DFT results

Formula	Case	Method	Remark	Binding energy offset of the gallium 2p3/2 photoemission peak from the substrate's own peak [eV]
bare (010)-oriented β-Ga2O3 surface	surface Ga atom (bonded to 3 O, and to N of the adsorbate; 0.2 Å below the adsorbate-free surface's top heavy atom; one of 3 alike) beside intact adsorbed Hf(NMe2)4, at a coverage of 0.73/nm²	HSE06 ΔSCF on r²SCAN+rVV10 geometries	its lab check passed, but had no case like this; the surface is metastable, as it has a lower form; partly dissociated, with a bond stretched by over 18%; a bond of the surface opens	-0.16